DFT results

Q: What does DFT (r2SCAN) give for Sr4Ga3Sn (Pmm2)?
A: The plasma frequency is 2.34 eV, the rms Fermi velocity is 3.39 ×10⁵ m/s, the resistivity times mean free path is 32.7 ×10⁻¹⁶ Ω m², the lowest plasma frequency is 1.17 eV, the highest plasma frequency is 2.83 eV and the resistivity times mean free path along best axis is 23.6 ×10⁻¹⁶ Ω m².

Q: What does DFT (r2SCAN) give for BiCmV<sub>2</sub>O<sub>8</sub> (I-4m2, #119)?
A: The mean Bader charge (Bi) is 2.16 e, the mean Bader charge (Cm) is 2.24 e, the mean Bader charge (V) is 2.26 e and the mean Bader charge (O) is -1.11 e.